Computed values

Calculations on Sn2TeS6 (P-31m, No. 162) with PET-OMat-S+D3(BJ) (machine-learned potential) yield an elastic constant C44 of 8.76 GPa and a Poisson's ratio (Hill average) of 0.253. Calculations on the Ru_{Sb} defect in famatinite Cu3SbS4 (1 in 4) with r2SCAN+D3(BJ) yield a substitution energy of -0.20 eV. Calculations on I substituting for Se (4-fold site) in CuSe (Cmcm) (1 in 18) with DFT-LDA yield a density of states within about 0.4 eV of the Fermi level of 0.381 states/eV per atom. Calculations on the Ti_{Zr} defect (site 1 of 2) in Zr3Ta4C7 (C2/m, No. 12) (1 in 9) with r2SCAN meta-GGA yield a density of states within about 0.4 eV of the Fermi level of 0.259 states/eV per atom. With DFT (PBEsol), we obtain for SrMgIrO6(11-20) (P312, No. 149) (7.8 Å film) a density of states within about 0.2 eV of the Fermi level of 0.319 states/eV per atom. With HSE06+D3(BJ), we obtain for a sheet of TiS5 (Cmcm) (3 layers) a cleavage energy of 0.54 J/m2. With r2SCAN meta-GGA, we obtain for the (110) surface of K2PuCl6 (C2/m) (11.7 Å film) (remark: doubtful: the cells may differ in a second way, such as a distortion that only some of them made, so their differences needn't come from the stated change) an ionization energy of 6.33 eV. With SCAN, we obtain for RaCa2Sb2 (P-3m1, No. 164) a calculated band gap of 1.59 eV. With HSE06+D3, we obtain for a freestanding sheet of Ga2TeS (P-3m1, No. 164) (1 layer) a mean electron effective mass of 0.21 m_e. Calculations on the In_{B} defect in magnesium boron nitride (P4/mmm, No. 123) (1 in 8) with DD-PBE0 (remark: doubtful) yield a calculated widest gap near the Fermi level of 1.620 eV. With r2SCAN meta-GGA, we obtain for Pd4AgAu2 (C2/c, No. 15) a density of 13.75 g/cm³, a mean distance to the nearest neighbour of 2.803 Å, a lattice constant a of 4.893 Å, a lattice constant b of 19.90 Å, a lattice constant c of 4.892 Å and a β of the conventional cell of 109.9 °. With r2SCAN meta-GGA, we obtain for the Ru_{Co} defect (site 1 of 2) in Ca2Co3O8 (C2/m, No. 12) (1 in 6) a lattice constant a of 10.93 Å, a lattice constant b of 5.762 Å, a lattice constant c of 4.962 Å, a mean distance from the doped site to its 6 nearest neighbours of 1.946 Å and a change in volume per atom of 2.662 %.